Computed values

crystal; symmetry; case; method; remark; loss of lattice thermal conductivity (LTC) at room temperature [%]; increase in thermal resistivity at room temperature [m K/kW]
zincblende BP; -; aluminum at an interstitial site (Al(i)), N_defect = 1e20 cm^-3, charge state +3, free-carrier scattering omitted; HSE06 (partly with r2SCAN force constants) + T-matrix and Boltzmann transport; "the same calculation in r2SCAN missed its lab check on dopants that give free carriers; from a small supercell, whose images affect the defect strongly"; 51; 2.0
3C-SiC; F-43m; carbon-site tantalum (Ta(C)), charge state +1, off-center Ta, free-carrier scattering neglected, defect concentration 1×10²⁰ cm⁻³; PBEsol (partly with r2SCAN force constants) + T-matrix and Boltzmann transport; "the same calculation in r2SCAN missed its lab check on dopants that give free carriers; the defect's scattering is probably a little low; may not be converged in the phonon mesh; from a small supercell, whose images affect the defect strongly"; 76; 6.4
α-Al2O3; -; aluminum-site phosphorus (P(Al)), orientationally averaged, 1×10²⁰ cm⁻³ defects in the -2 charge state, P displaced from the lattice site on relaxation, without phonon–carrier scattering; HSE06 (partly with r2SCAN force constants) + T-matrix and Boltzmann transport; "the same calculation in r2SCAN missed its lab check on dopants that give free carriers; the defect's scattering is probably a little low"; 33; 13
C; Fd-3m; In on C's site, charge +1, 2 unpaired electrons, no free-carrier scattering, 1e20 defects/cm³; HSE06 (partly with r2SCAN force constants) + T-matrix and Boltzmann transport; "the same calculation in r2SCAN missed its lab check on dopants that give free carriers; leaves out scattering by the defect's spin or reorientation; rough, as its spin state depends on the k-points"; 85; 2.2
GaInZnO4; R3m; zinc-site magnesium (Mg(Zn)), ordered supercell, charge state 0, 1E+20 defects/cc, isotropic average; r2SCAN + T-matrix and Boltzmann transport; "this method missed its lab check; the real, disordered material conducts heat much less well; probably a little high, from the phonon mesh"; 5.7; 2.4
monoclinic ZrO2; P21/c; Mg on Zr's site, charge -2, no free-carrier scattering, 1e20 defects/cm³, averaged over directions; PBEsol (partly with r2SCAN force constants) + T-matrix and Boltzmann transport; "the same calculation in r2SCAN missed its lab check on dopants that give free carriers; the defect's scattering is probably a little low; the host's anharmonic force constants fit less well than usual"; 14; 15
c-BN; -; boron-site iron (Fe(B)), defect conc. 1E20/cm³, zero charge, 5 unpaired e⁻; HSE06 (partly with r2SCAN force constants) + T-matrix and Boltzmann transport; "the same calculation in r2SCAN missed its lab check; leaves out scattering by the defect's spin or reorientation"; 59; 1.6
bixbyite In2O3; -; indium-site zinc (Zn(In)), In site with C2 symmetry, charge state -1, free-carrier scattering neglected, defect concentration 1 × 10²⁰ cm⁻³; HSE06 (partly with r2SCAN force constants) + T-matrix and Boltzmann transport; "the same calculation in r2SCAN missed its lab check on dopants that give free carriers; the defect's scattering is probably a little low"; 3.7; 3.0
MgO; Fm-3m; magnesium-site niobium (Nb(Mg)), defect conc. 1E20/cm³, zero charge, 3 unpaired e⁻; HSE06 (partly with r2SCAN force constants) + T-matrix and Boltzmann transport; "the same calculation in r2SCAN missed its lab check; leaves out scattering by the defect's spin or reorientation"; 25; 6.0
zincblende InP; F-43m; indium-site tantalum (Ta(In)), N_defect = 1e20 cm^-3, charge state +2, free-carrier scattering omitted; r2SCAN + T-matrix and Boltzmann transport; "this method missed its lab check on dopants that give free carriers; the defect's scattering is probably a little low"; 62; 25
2H-AlN; -; aluminum-site gold (Au(Al)), charge state -2, free-carrier scattering neglected, defect concentration 1 × 10²⁰ cm⁻³, directionally averaged; HSE06 (partly with r2SCAN force constants) + T-matrix and Boltzmann transport; "the same calculation in r2SCAN missed its lab check on dopants that give free carriers; the defect's scattering is probably a little low; may not be converged in the phonon mesh; from a small supercell, whose images affect the defect strongly"; 66; 5.6
alpha-GaN; -; gallium-site copper (Cu(Ga)), orientation-averaged, 1E20 defects/cm3, defect charge -1 e, 1 unpaired e⁻, free-carrier scattering not included; r2SCAN + T-matrix and Boltzmann transport; "this method missed its lab check on dopants that give free carriers; the defect's scattering is probably a little low; leaves out scattering by the defect's spin or reorientation"; 69; 9.4